LDA+U run on cubic Cu8O2SeS in F-43m (remark: doubtful: it includes the strain energy of another functional's geometry) finished: energy of mixing from Cu4OS and Cu4OSe in the P-43m structure = 11.16 meV/atom